DFT results

Calculations on In-doped wurtzite Al$_{0.75}$Sc$_{0.25}$N with In on 12.5% of cation sites (stress-free, one quasi-random Al30Sc12In6N48 cell, single domain) with r²SCAN+rVV10 (remark: not checked against measurements) yield an elastic constant C$_{11}$ of 306 GPa, an elastic constant C$_{12}$ of 142 GPa, an elastic constant C$_{13}$ of 125 GPa, an elastic constant C$_{33}$ of 245 GPa and an elastic constant C$_{44}$ of 93 GPa.
With HSE06 on r²SCAN geometries, we obtain for an O atom (neighbours Zn at 1.98 Å (which has 5 O), Zn at 2.03 Å (3 O), Ga at 2.05 Å (5 O), In at 2.09 Å (4 O); 2.38 Å from the defect) at an O vacancy holding one H (charge 0; as H on metal; the missing O was bonded to 1 In and 2 Zn; nearest metals In at 1.6 Å, Zn at 2.2 Å, Zn at 2.4 Å, Zn at 3.1 Å and Ga at 3.4 Å) in amorphous In-Ga-Zn oxide (In:Ga:Zn = 1:1:2) (remark: not checked against measurements; a learned potential made the glass; it may ionize in a larger cell; this form is never the stable one in HSE06) a ¹⁷O isotropic hyperfine coupling constant of -48.6 MHz, a smallest-magnitude principal value of the ¹⁷O hyperfine tensor of -32.5 MHz, a principal ¹⁷O HFCC (middle in magnitude) of -32.7 MHz and a ¹⁷O hyperfine principal value (largest in magnitude) of -80.4 MHz.
Calculations on a C atom (bonded to 3 H and Al, and to Ir of the surface) of intact adsorbed AlMe2Cl on bare Ir(111) (coverage 0.98 per nm²) with PBEsol ΔSCF on r²SCAN+rVV10 geometries (remark: not checked against measurements; partly dissociated, with a bond stretched by over 18%) yield a C 1s binding energy plus the adsorbate-free surface's work function, minus the 1s binding energy of C bonded to 3 H and Al in gaseous AlMe2Cl of -0.70 eV.
With r²SCAN+rVV10, we obtain for trisilylamine adsorbed on bare Si0.5Ge0.5(100), with buckled dimers (p(2×2)) (coverage 0.82 per nm², intact) (remark: this method missed its lab check; one random arrangement of the alloy; at best metastable, as a reacted form is lower in r2SCAN+rVV10) an adsorption energy E$_{ads}$ (negative = exothermic) of -1.03 eV.